[r²SCAN] LaY2C6 in C2/m: electrons per atom (filled shells, C 2p) = 3.0, band centre from the Fermi level (filled shells, C 2p) = -4.86 eV
[r²SCAN] tetragonal AgBeAsO4 in I-4, tetragonal: electrons per atom (filled shells, O 2p) = 5.0, band centre from the valence band top (filled shells, O 2p) = -3.88 eV